formula  system  functional  remark  log10 of the uptake rate ratio of Ru(0001) to SiOCH at 150 °C  log10 of the uptake rate ratio of Ru(0001) to SiOCH at 250 °C  log10 of the uptake rate ratio of Ru(0001) to SiOCH at 350 °C
bare Ru(0001) versus methylated amorphous SiO2 (a model of SiOCH), with 2.8 Si-CH3 and 1.4 OH per nm²  initial uptake of (ethylcyclopentadienyl)(pyrrolyl)ruthenium after the inhibitor aniline (100 Pa; a layer with a one-molecule gap in each cell wherever it stays), precursor gas at 10 Pa  transition-state theory on r2SCAN+rVV10 (no better than guessing on published processes)  this method missed its lab check on sticking probabilities; first steps on ideal surfaces, not a film's selectivity; one patch of a glass that a learned potential made; the slab may have a lower form; this approach missed its lab check on selectivity; uptake on Ru(0001) may be too high; uptake on SiOCH is rough  13.9  11.4  9.7